r2SCAN predicts that a CaPt3O6(021) slab (space group Cmmm) has a γ_surf of 1.18 J m-2.

PBEsol gives a (201)-oriented surface of lautite (CuAsS) a γ_surf of 0.47 J m-2.

In experiments on MoCl3 (monoclinic), the density is 3.74 g/cm³ (298 K). r2SCAN+U+rVV10 predicts that MoCl3 (space group P-31c) has a ρ_calc of 3.46 g/cm³ and an energy above the lowest-energy combination of other phases of -314 meV atom⁻¹.

r2SCAN gives the (110) surface of Y3TlN (space group Pm-3m) a γ_surf of 1.39 J m-2.